According to transition-state theory on optB88-vdW//r2SCAN+rVV10, the reaction Cu(hfac)2 → Cu(hfac)* + hfac* (Cu(hfac)2 = bis(hexafluoroacetylacetonato)copper) at a full inhibitor layer of aniline (bound by aniline → C6H6N* + ½ H2; 5.4 per nm²), less one molecule per cell, on bare Cu(111) (1.48 nm² cell, gas at 10 Pa) (remark: not checked against measurements; a lower path may exist; crowded by its periodic images; from a constrained structure, not a true saddle; other bonds change too; the final products' energy is unknown; with estimated vibrations) has a log10 of the net rate per site in s⁻¹ at 150 °C, for this reaction in the absence of competing ones of -48.1, a log10 of the net rate per site in s⁻¹ at 250 °C, for this reaction in the absence of competing ones of -38.8 and a log10 of the net rate per site in s⁻¹ at 350 °C, for this reaction in the absence of competing ones of -32.7.
At the transition-state theory on optB88-vdW//r2SCAN+rVV10 level, the reaction [C4H9S]* + RuCpEt(CO)2 → [C4H9S]Ru(C5H5)Et(CO)* + CO (RuCpEt(CO)2 = dicarbonyl(cyclopentadienyl)(ethyl)ruthenium) at a full inhibitor layer of butanethiol (bound by BuSH → C4H9S* + ½ H2; 5.6 per nm²) on bare TiN(100) surface (1.78 nm² supercell, gas pressure 10 Pa) (remark: not checked against measurements; from a constrained structure, not a true saddle; its electronic state is in doubt; the final products' energy is unknown; the reference layer relaxed to a lower form; with estimated vibrations) shows a log10 of the net rate per site in s⁻¹ at 150 °C, for this reaction in the absence of competing ones of -60.8, a log10 of the net rate per site in s⁻¹ at 250 °C, for this reaction in the absence of competing ones of -49.6 and a log10 of the net rate per site in s⁻¹ at 350 °C, for this reaction in the absence of competing ones of -41.9.
At the transition-state theory on rev-vdW-DF2//r2SCAN+rVV10 level, the reaction Ge-H* + MoCl5 → Ge-MoCl4* + HCl on Si0.5Ge0.5(100), with OH on each dimer's Si and H on its Ge, on alternate sides of the row (1.22 nm² cell, gas at 10 Pa) (remark: this method missed its lab check on sticking probabilities; a higher saddle may lie on the way; an unconfirmed saddle; one random arrangement of the alloy; with estimated vibrations) shows a log10 of the net rate per site in s⁻¹ at 150 °C, for this reaction in the absence of competing ones of 3.4, a log10 of the net rate per site in s⁻¹ at 250 °C, for this reaction in the absence of competing ones of 4.1, a log10 of the net rate per site in s⁻¹ at 350 °C, for this reaction in the absence of competing ones of 3.9 and a log10 of the net rate per site in s⁻¹ at 450 °C, for this reaction in the absence of competing ones of 3.6.
At the transition-state theory on rev-vdW-DF2//r2SCAN+rVV10 level, the reaction Ru(tmm)(CO)3 → Ru(tmm)(CO)2* + CO (Ru(tmm)(CO)3 = tricarbonyl(trimethylenemethane)ruthenium) at a full inhibitor layer of aniline (bound by aniline → C6H6N* + H*; 1.7 per nm²), less one molecule per cell, on bare amorphous HfO2 (1.19 nm² cell, gas at 10 Pa) (remark: not checked against measurements; one patch of a glass that a learned potential made; the reference layer relaxed to a lower form; with estimated vibrations) shows a log10 of the net rate per site in s⁻¹ at 150 °C, for this reaction in the absence of competing ones of -9.0, a log10 of the net rate per site in s⁻¹ at 250 °C, for this reaction in the absence of competing ones of -7.4 and a log10 of the net rate per site in s⁻¹ at 350 °C, for this reaction in the absence of competing ones of -6.4.
At the transition-state theory on rev-vdW-DF2//r2SCAN+rVV10 level, the reaction O-H* + MoF6 → O-MoF5* + HF (with that O pulled off the surface in the product's settled form) on hydroxylated (0001) surface of hexagonal La2O3 with 10.0 OH groups per nm² (1.20 nm² supercell, gas pressure 10 Pa) (remark: this method missed its lab check on sticking probabilities; a higher saddle may lie on the way; an unconfirmed saddle; an upper limit; includes a surface proton's move; the slab has a lower form; the surface has many forms, and lower ones may exist) shows a log10 of the net rate per site in s⁻¹ at 150 °C, for this reaction in the absence of competing ones of -8.4, a log10 of the net rate per site in s⁻¹ at 250 °C, for this reaction in the absence of competing ones of -4.5, a log10 of the net rate per site in s⁻¹ at 350 °C, for this reaction in the absence of competing ones of -1.9 and a log10 of the net rate per site in s⁻¹ at 450 °C, for this reaction in the absence of competing ones of 0.0.
According to transition-state theory on r2SCAN+rVV10, the reaction MoCl5 → MoCl4* + Cl* at a full inhibitor layer of (dimethylamino)trimethylsilane (bound by SiMe3(NMe2) → SiC3H9* + C2H6N*; 1.2 per nm²), less one molecule per cell, on (2×1)-O/W(110) with 1/2 ML of O at 3-fold sites (1.70 nm² supercell, gas pressure 10 Pa) (remark: not checked against measurements; from a constrained structure, not a true saddle; other bonds change too; the product can fall back, so it assumes a further step that takes 1 s; with estimated vibrations) has a log10 of the net rate per site in s⁻¹ at 250 °C, for this reaction in the absence of competing ones of 3.7, a log10 of the net rate per site in s⁻¹ at 400 °C, for this reaction in the absence of competing ones of 3.0 and a log10 of the net rate per site in s⁻¹ at 550 °C, for this reaction in the absence of competing ones of 2.5.
According to transition-state theory on HSE06-D3(BJ)//r2SCAN+rVV10, the reaction O-H* + Ru(EtCp)2 → O-Ru(EtCp)* + EtCpH (Ru(EtCp)2 = bis(ethylcyclopentadienyl)ruthenium) at a full inhibitor layer of aniline (bound by aniline + OH* → C6H6N* + H2O; 4.9 per nm²), less one molecule per cell, on hydroxylated wurtzite ZnO(0001) (5.6 bridging OH/nm²) (1.44 nm² supercell, gas pressure 10 Pa) (remark: not checked against measurements; from a constrained structure, not a true saddle; the final products' energy is unknown; the polar slab has an unscreened field; with estimated vibrations) has a log10 of the net rate per site in s⁻¹ at 150 °C, for this reaction in the absence of competing ones of -67.1, a log10 of the net rate per site in s⁻¹ at 250 °C, for this reaction in the absence of competing ones of -54.6 and a log10 of the net rate per site in s⁻¹ at 350 °C, for this reaction in the absence of competing ones of -46.0.
At the transition-state theory on HSE06-D3(BJ)//r2SCAN+rVV10 level, the reaction O-H* + Ru(C6H6)(chd) → O-Ru(chd)(C6H6·H)* (Ru(C6H6)(chd) = (benzene)(1,3-cyclohexadiene)ruthenium) on m-ZrO2(-111) hydroxylated with 4.5 bridging OH nm⁻² (1.33 nm² supercell, gas pressure 10 Pa) (remark: r2SCAN+rVV10 missed its lab check on sticking probabilities; a higher saddle may lie on the way; a lower path may exist; the product can fall back, so it assumes a further step that takes 1 s; with estimated vibrations) shows a log10 of the net rate per site in s⁻¹ at 150 °C, for this reaction in the absence of competing ones of -18.1, a log10 of the net rate per site in s⁻¹ at 250 °C, for this reaction in the absence of competing ones of -17.5, a log10 of the net rate per site in s⁻¹ at 350 °C, for this reaction in the absence of competing ones of -17.1 and a log10 of the net rate per site in s⁻¹ at 450 °C, for this reaction in the absence of competing ones of -16.8.
At the transition-state theory on ωB97M-V//r2SCAN+rVV10 level, the reaction O-[C3H9Si]* + Ru(acac)2(CO)2 → O-Ru(acac)(CO)2* + [C3H9Si]acac (Ru(acac)2(CO)2 = bis(acetylacetonato)dicarbonylruthenium) at a full inhibitor layer of (dimethylamino)trimethylsilane (bound by SiMe3(NMe2) + H* → SiC3H9* + C2H7N; 2.8 per nm²), less one molecule per cell, on OH-terminated amorphous SiO2 (4.1 OH nm⁻²) (1.45 nm² supercell, gas pressure 10 Pa) (remark: not checked against measurements; a higher saddle may lie on the way; crowded by its periodic images; one patch of a glass that a learned potential made; the slab has a lower form; with estimated vibrations) shows a log10 of the net rate per site in s⁻¹ at 150 °C, for this reaction in the absence of competing ones of -27.6.
According to transition-state theory on r2SCAN+rVV10, the reaction Ru(tmm)(CO)3 → Ru(tmm)(CO)2* + CO* (Ru(tmm)(CO)3 = tricarbonyl(trimethylenemethane)ruthenium) at a full inhibitor layer of 3-hexyne (bound by hexyne → C6H9* + ½ H2; 3.4 per nm²) on bare Co(0001) (1.47 nm² cell, gas at 10 Pa) (remark: not checked against measurements; from a constrained structure, not a true saddle; the top is only an upper limit; the top may be a constrained point on the way into the layer; with estimated vibrations) has a log10 of the net rate per site in s⁻¹ at 150 °C, for this reaction in the absence of competing ones of -24.0, a log10 of the net rate per site in s⁻¹ at 250 °C, for this reaction in the absence of competing ones of -19.7 and a log10 of the net rate per site in s⁻¹ at 350 °C, for this reaction in the absence of competing ones of -16.7.
According to transition-state theory on HSE06-D3(BJ)//r2SCAN+rVV10, the reaction O-H* + MoO2(acac)2 → O-MoO2(acac)* + Hacac (MoO2(acac)2 = bis(acetylacetonato)dioxomolybdenum) at a full inhibitor layer of acetylacetone (enol) (bound by Hacac + OH* → C5H7O2* + H2O; 3.6 per nm²) on OH-terminated amorphous Al2O3 (7.2 OH nm⁻²) (1.11 nm² supercell, gas pressure 10 Pa) (remark: not checked against measurements; crowded by its periodic images; one patch of a glass that a learned potential made; the slab has a lower form; with estimated vibrations) has a log10 of the net rate per site in s⁻¹ at 150 °C, for this reaction in the absence of competing ones of -27.3, a log10 of the net rate per site in s⁻¹ at 250 °C, for this reaction in the absence of competing ones of -22.9 and a log10 of the net rate per site in s⁻¹ at 350 °C, for this reaction in the absence of competing ones of -20.0.
According to transition-state theory on r2SCAN+rVV10, the reaction C4H9S* → C4H8 + SH* at a full inhibitor layer of butanethiol (bound by BuSH → C4H9S* + ½ H2; 7.0 per nm²) on bare Rh(111) (0.99 nm² cell) (remark: this method missed its lab check on layers' densities and losses; a higher saddle may lie on the way; a lower path may exist; r2SCAN+rVV10's magnetism here may be an artefact; the loss may only thin the layer; with estimated vibrations) has a log10 of the net rate per site in s⁻¹ at 150 °C, for this reaction in the absence of competing ones of -14.5, a log10 of the net rate per site in s⁻¹ at 250 °C, for this reaction in the absence of competing ones of -9.3, a log10 of the net rate per site in s⁻¹ at 350 °C, for this reaction in the absence of competing ones of -5.8 and a log10 of the net rate per site in s⁻¹ at 450 °C, for this reaction in the absence of competing ones of -3.2.
According to transition-state theory on HSE06-D3(BJ)//r2SCAN+rVV10, the reaction MoCl5 → MoCl4(Cl)* + Cl* (in which the surface's Si-Cl bond parts, with what it took from the surface in brackets) on silicon (100) surface, 2×1 dimer reconstruction, with one chlorine atom on each dimer atom (1.18 nm² supercell, gas pressure 10 Pa) (remark: r2SCAN+rVV10 missed its lab check on sticking probabilities; the product can fall back, so it assumes a further step that takes 1 s) has a log10 of the net rate per site in s⁻¹ at 150 °C, for this reaction in the absence of competing ones of -8.4, a log10 of the net rate per site in s⁻¹ at 250 °C, for this reaction in the absence of competing ones of -9.3, a log10 of the net rate per site in s⁻¹ at 350 °C, for this reaction in the absence of competing ones of -9.8 and a log10 of the net rate per site in s⁻¹ at 450 °C, for this reaction in the absence of competing ones of -10.2.
At the transition-state theory on rev-vdW-DF2//r2SCAN+rVV10 level, the reaction C8H20NSi* → CH2* + C7H18NSi* at a full inhibitor layer of butyl(dimethylamino)dimethylsilane (bound by SiMe2(nBu)(NMe2) → SiC8H20N* + ½ H2; 2.0 per nm²) on clean Mo(110) (1.54 nm² supercell) (remark: r2SCAN+rVV10 missed its lab check on layers' densities and losses; an unconfirmed saddle; faster ways of decomposing weren't searched; the product can fall back, so it assumes a further step that takes 1 s; the products may lie far above their lowest places; with estimated vibrations) shows a log10 of the net rate per site in s⁻¹ at 150 °C, for this reaction in the absence of competing ones of 2.7, a log10 of the net rate per site in s⁻¹ at 250 °C, for this reaction in the absence of competing ones of 2.1, a log10 of the net rate per site in s⁻¹ at 350 °C, for this reaction in the absence of competing ones of 1.8 and a log10 of the net rate per site in s⁻¹ at 450 °C, for this reaction in the absence of competing ones of 1.6.
According to transition-state theory on r2SCAN+rVV10, the reaction NiCp2 → Ni(C5H5)* + C5H5* (NiCp2 = bis(cyclopentadienyl)nickel) at a full inhibitor layer of aniline (bound by aniline → C6H6N* + ½ H2; 1.9 per nm²), less one molecule per cell, on bare Ru(0001) (1.57 nm² cell, gas at 10 Pa) (remark: not checked against measurements; a higher saddle may lie on the way; from a constrained structure, not a true saddle; with estimated vibrations) has a log10 of the net rate per site in s⁻¹ at 150 °C, for this reaction in the absence of competing ones of 4.3, a log10 of the net rate per site in s⁻¹ at 250 °C, for this reaction in the absence of competing ones of 4.2 and a log10 of the net rate per site in s⁻¹ at 350 °C, for this reaction in the absence of competing ones of 4.2.
At the transition-state theory on optB88-vdW//r2SCAN+rVV10 level, the reaction Hf(NMe2)4 → C8H23HfN4* + H* (by C-H scission; Hf(NMe2)4 = tetrakis(dimethylamido)hafnium) at a full inhibitor layer of butanal (bound by butanal → C4H7O* + ½ H2; 5.4 per nm²) on clean Pt(111) (1.67 nm² supercell, gas pressure 10 Pa) (remark: not checked against measurements; a product has no bond to the surface, and might desorb; an unconfirmed saddle; assumes that the H is carried off; the inhibitors move aside, over an unknown barrier; the reference layer relaxed to a lower form; with estimated vibrations) shows a log10 of the net rate per site in s⁻¹ at 150 °C, for this reaction in the absence of competing ones of -18.4, a log10 of the net rate per site in s⁻¹ at 250 °C, for this reaction in the absence of competing ones of -16.1 and a log10 of the net rate per site in s⁻¹ at 350 °C, for this reaction in the absence of competing ones of -14.4.
At the transition-state theory on rev-vdW-DF2//r2SCAN+rVV10 level, the reaction O-H* + Ru(EtCp)2 → O-Ru(EtCp)* + EtCpH (Ru(EtCp)2 = bis(ethylcyclopentadienyl)ruthenium) at a full inhibitor layer of 3-hexyne (bound by hexyne + H* → C6H11*; 2.8 per nm²) on wz-CoO(0001) with 5.7 bridging OH nm⁻², as a model of the native oxide on cobalt (1.40 nm² supercell, gas pressure 10 Pa) (remark: not checked against measurements; from a constrained structure, not a true saddle; the final products' energy is unknown; this method nearly closes the oxide's gap; with estimated vibrations) shows a log10 of the net rate per site in s⁻¹ at 150 °C, for this reaction in the absence of competing ones of -75.6, a log10 of the net rate per site in s⁻¹ at 250 °C, for this reaction in the absence of competing ones of -61.3 and a log10 of the net rate per site in s⁻¹ at 350 °C, for this reaction in the absence of competing ones of -51.6.
At the transition-state theory on r2SCAN+rVV10 level, the reaction Ru(CO)3(tmm·H)* + H2 → Ru(CO)2(tmm·H)(H2)* + CO on amorphous MoO3 with 4.1 OH per nm² (a model of molybdenum's native oxide), carrying the product of O-H* + Ru(tmm)(CO)3 → O-Ru(CO)3(tmm·H)* (1.46 nm² supercell, gas pressure 10 Pa) (remark: not checked against measurements; one patch of a glass that a learned potential made; the ligand could probably leave far faster unaided; with estimated vibrations) shows a log10 of the net rate per site in s⁻¹ at 150 °C, for this reaction in the absence of competing ones of -11.3, a log10 of the net rate per site in s⁻¹ at 250 °C, for this reaction in the absence of competing ones of -8.0, a log10 of the net rate per site in s⁻¹ at 350 °C, for this reaction in the absence of competing ones of -5.8 and a log10 of the net rate per site in s⁻¹ at 450 °C, for this reaction in the absence of competing ones of -4.1.
According to transition-state theory on HSE06-D3(BJ)//r2SCAN+rVV10, the reaction Co(C5H5)(CO)* + H2 → CoH(C5H5)(CO)* + H* (with that H on an atom that held the fragment) on amorphous Si3N4 with 4.3 NH2 and 4.3 NH per nm², carrying the product of CoCp(CO)2 → Co(C5H5)(CO)* + CO (1.16 nm² cell, gas at 10 Pa) (remark: not checked against measurements; a spin crossing wasn't calculated; from a constrained structure, not a true saddle; its edge-sharing tetrahedra may be unusually reactive; its electronic state is in doubt; one patch of a glass that a learned potential made; other bonds change too; the path runs on past a lower product; the precursor's own reaction is doubtful; the product can fall back, so it assumes a further step that takes 1 s; the slab has a lower form; with estimated vibrations) has a log10 of the net rate per site in s⁻¹ at 150 °C, for this reaction in the absence of competing ones of -13.6, a log10 of the net rate per site in s⁻¹ at 250 °C, for this reaction in the absence of competing ones of -13.0, a log10 of the net rate per site in s⁻¹ at 350 °C, for this reaction in the absence of competing ones of -12.6 and a log10 of the net rate per site in s⁻¹ at 450 °C, for this reaction in the absence of competing ones of -12.3.
According to transition-state theory on rev-vdW-DF2//r2SCAN+rVV10, the reaction C5H13O2Si* + H2 → C5H14O2Si + H* at a full inhibitor layer of trimethoxy(propyl)silane (bound by Si(nPr)(OMe)3 + H* → SiC5H13O2* + CH4O; 2.0 per nm²) on amorphous WO3, OH coverage 4.1 nm⁻² (native WOx model) (1.46 nm² supercell, gas pressure 10 Pa) (remark: r2SCAN+rVV10 missed its lab check on layers' densities and losses; one patch of a glass that a learned potential made; the saddle covers only part of the step; with estimated vibrations) has a log10 of the net rate per site in s⁻¹ at 150 °C, for this reaction in the absence of competing ones of -26.0, a log10 of the net rate per site in s⁻¹ at 250 °C, for this reaction in the absence of competing ones of -20.6, a log10 of the net rate per site in s⁻¹ at 350 °C, for this reaction in the absence of competing ones of -16.9 and a log10 of the net rate per site in s⁻¹ at 450 °C, for this reaction in the absence of competing ones of -14.2.
At the transition-state theory on optB88-vdW//r2SCAN+rVV10 level, the reaction Hf(OiPr)4 → C12H27HfO4* + H* (by C-H scission, with the H going to the surface's N; Hf(OiPr)4 = tetraisopropoxohafnium) on bare cubic TaN(100), distorted (1.54 nm² cell, gas at 10 Pa) (remark: r2SCAN+rVV10 missed its lab check on sticking probabilities; a structure isn't fully relaxed; its electronic state is in doubt; the ideal slab's distortion is peculiar to this cell; the product can fall back, so it assumes a further step that takes 1 s; with estimated vibrations) shows a log10 of the net rate per site in s⁻¹ at 150 °C, for this reaction in the absence of competing ones of -10.7, a log10 of the net rate per site in s⁻¹ at 250 °C, for this reaction in the absence of competing ones of -8.8, a log10 of the net rate per site in s⁻¹ at 350 °C, for this reaction in the absence of competing ones of -7.5 and a log10 of the net rate per site in s⁻¹ at 450 °C, for this reaction in the absence of competing ones of -6.6.
At the transition-state theory on rev-vdW-DF2//r2SCAN+rVV10 level, the reaction Ru(tmm)(CO)3 → C7H5O3Ru* + H* (by C-H scission; Ru(tmm)(CO)3 = tricarbonyl(trimethylenemethane)ruthenium) at a full inhibitor layer of aniline (bound by aniline → C6H6N* + ½ H2; 3.4 per nm²), less one molecule per cell, on bare WC(0001), ending in W (0.88 nm² cell, gas at 10 Pa) (remark: not checked against measurements; the layer has a lower form; with estimated vibrations) shows a log10 of the net rate per site in s⁻¹ at 150 °C, for this reaction in the absence of competing ones of 4.2, a log10 of the net rate per site in s⁻¹ at 250 °C, for this reaction in the absence of competing ones of 4.2 and a log10 of the net rate per site in s⁻¹ at 350 °C, for this reaction in the absence of competing ones of 4.1.